rev-vdW-DF2 predicts that the reaction Pt(CH2CHCH2)2* → Pt(CH2CHCH2)(CH2CHCH)* + H* on Si-terminated PtSi(011) (axes b < a < c) precovered with 3.8 CH2CHCH2 per nm² (periodic surface cell of 1.58 square nanometres) (remark: the layer rearranges into a higher form than its reference, and a lower one may exist) has a stretched C-H bond length in the TS geometry (bond breaking) of 1.59 angstrom, a ν‡ (magnitude of the imaginary frequency, fixed slab) of 1326 cm⁻¹, a q_Bader(ads) at the TS of -1.58 e and an E_ZPE(TS) − E_ZPE(IS) of -0.19 eV.
rev-vdW-DF2 predicts that the reaction NiCp2* → Ni(cyclo[CCHCHCHCH])(Cp)* + H* on Ni/Si-terminated NiSi(111) precovered with 3.9 I per nm² (periodic surface cell of 1.54 square nanometres) has a stretched C-H bond length in the TS geometry (bond breaking) of 1.54 angstrom, a ν‡ (magnitude of the imaginary frequency, fixed slab) of 787 cm⁻¹, a q_Bader(ads) at the TS of -0.58 e and an E_ZPE(TS) − E_ZPE(IS) of -0.19 eV.
rev-vdW-DF2 predicts that CH3C(CH2)O* → CH3C(CH)O* + H* on W(110) has a stretched C-H bond length in the TS geometry (bond breaking) of 1.53 angstrom, a ν‡ (magnitude of the imaginary frequency, fixed slab) of 1078 cm⁻¹, a q_Bader(ads) at the TS of -1.26 e and an E_ZPE(TS) − E_ZPE(IS) of -0.12 eV.
rev-vdW-DF2 gives the reaction Co(iPr-amd)2* → Co(CH3CH(CH2)NC(CH3)NCH(CH3)CH3)(iPr-amd)* + H* on Co/Si-terminated CoSi(100) precovered with 2.6 CH3 per nm² (1.56 nm² cell, iPr-amd: N,N'-diisopropylacetamidinate) a stretched C-H bond length in the TS geometry (bond breaking) of 1.56 angstrom, a ν‡ (magnitude of the imaginary frequency, fixed slab) of 900 cm⁻¹, a q_Bader(ads) at the TS of -1.41 e and an E_ZPE(TS) − E_ZPE(IS) of -0.15 eV.
rev-vdW-DF2 gives cyclo[CCH2CH2CHCHCH2CH2CH]* + * → cyclo[CCCH2CH2CHCHCH2CH2]* + H* over Ir(100) a stretched C-H bond length in the TS geometry (bond breaking) of 1.45 angstrom, a ν‡ (magnitude of the imaginary frequency, fixed slab) of 736 cm⁻¹, a q_Bader(ads) at the TS of -0.33 e and an E_ZPE(TS) − E_ZPE(IS) of -0.11 eV.
rev-vdW-DF2 predicts that CH2CHCH2(a) → CH2CHCH(a) + H(a) on CoSi2(110)-Co/Si has a stretched C-H bond length in the TS geometry (bond breaking) of 1.18 angstrom, a ν‡ (magnitude of the imaginary frequency, fixed slab) of 256 cm⁻¹, a q_Bader(ads) at the TS of -1.28 e and an E_ZPE(TS) − E_ZPE(IS) of -0.09 eV.
rev-vdW-DF2 gives the reaction CH3C(CH2)OH* → CH3C(CH)OH* + H* on Al-terminated NiAl(100) (remark: further bonds break past the saddle) a stretched C-H bond length in the TS geometry (bond breaking) of 1.76 angstrom, a ν‡ (magnitude of the imaginary frequency, fixed slab) of 1065 cm⁻¹, a q_Bader(ads) at the TS of -2.20 e and an E_ZPE(TS) − E_ZPE(IS) of -0.16 eV.
rev-vdW-DF2 gives CH3CH2I(ads) → CH2CH2I(ads) + H(ads) on Rh(111) at a PF3 precoverage of 3.0 nm⁻² (periodic surface cell of 1.01 square nanometres) (remark: further bonds break past the saddle) a stretched C-H bond length in the TS geometry (bond breaking) of 1.55 angstrom, a ν‡ (magnitude of the imaginary frequency, fixed slab) of 933 cm⁻¹, a q_Bader(ads) at the TS of 0.29 e and an E_ZPE(TS) − E_ZPE(IS) of -0.17 eV.
rev-vdW-DF2 gives the reaction chd* → cyclo[CH2CHCHCHCHCH]* + H* on Cu(111) (chd: 1,3-cyclohexadiene) a stretched C-H bond length in the TS geometry (bond breaking) of 1.58 angstrom, a ν‡ (magnitude of the imaginary frequency, fixed slab) of 1042 cm⁻¹, a q_Bader(ads) at the TS of -0.29 e and an E_ZPE(TS) − E_ZPE(IS) of -0.18 eV.
rev-vdW-DF2 gives the CH3CH2OH* → CH2CH2OH* + H* step on the (0001) facet of Ru precovered with 1.3 COD per nm² (1.59 nm² cell, cod: 1,5-cyclooctadiene) a stretched C-H bond length in the TS geometry (bond breaking) of 1.51 angstrom, a ν‡ (magnitude of the imaginary frequency, fixed slab) of 959 cm⁻¹, a q_Bader(ads) at the TS of -0.20 e and an E_ZPE(TS) − E_ZPE(IS) of -0.16 eV.
rev-vdW-DF2 predicts that H* release from Mo((CH3)3CN)2(N(CH3)2)2* to form Mo((CH3)3CN)2(CH3NCH2)(N(CH3)2)* on Mo(321) bearing a coadsorbed Al layer of 5.4 atoms per nm² (periodic surface cell of 1.67 square nanometres) has a stretched C-H bond length in the TS geometry (bond breaking) of 1.44 angstrom, a ν‡ (magnitude of the imaginary frequency, fixed slab) of 660 cm⁻¹, a q_Bader(ads) at the TS of -2.17 e and an E_ZPE(TS) − E_ZPE(IS) of -0.17 eV.
rev-vdW-DF2 predicts that the reaction Zr(CH3CH(CH2)CH3)I3* → Zr(CH3C(CH2)CH3)I3* + H* on Al-terminated D023-ZrAl3(110) (remark: the barrier may be too low, as DFT didn't follow the whole path) has a stretched C-H bond length in the TS geometry (bond breaking) of 1.53 angstrom, a ν‡ (magnitude of the imaginary frequency, fixed slab) of 564 cm⁻¹, a q_Bader(ads) at the TS of -1.14 e and an E_ZPE(TS) − E_ZPE(IS) of -0.14 eV.